We ran RPBE on In diffusion along the (11-21)[1-100] symmetric tilt grain boundary in hcp Ru (remark: the same calculation in r2SCAN missed its lab check) and found that its E_seg relative to the most stable bulk Ru site (negative = bound) is -0.51 eV.